1. Ag5CuSn2 (Pmm2): PBE (remark: doubtful: it includes the strain energy of another functional's geometry) energy of formation 0.05 eV/atom
2. tetragonal CrTiCN (P4/mmm, tetragonal): LDA (remark: not the ground state) volume 8.8 Å³/atom
3. trigonal Sn2GeSe6 (P-31m, trigonal), at 4.5 GPa: PBE+D3(BJ) change in volume -10.57 %
4. rhombohedral ZnNiFe4O8 (R3m, rhombohedral): r2SCAN volume 10.6 Å³/atom
5. orthorhombic InPO4 (Pnma, orthorhombic), uniaxially strained by -2.4% along [010]: PET-OMAD-S (machine-learned potential) energy relative to the unstrained cell 2.868 meV/atom, uniaxial stress, positive in tension -3.076 GPa
6. monoclinic Ti3SiO8 (C2/m, monoclinic), under biaxial strain of -2% in the (001) plane: rigid-ion Morse (force field) volume 9.7 Å³/atom
7. Sc4AlN5 (R-3m): PBE (remark: doubtful: it includes the strain energy of another functional's geometry) energy of formation -1.73 eV/atom
8. trigonal TaSi5C6 (P3m1, trigonal): GFN1-xTB (tight binding) volume 11.7 Å³/atom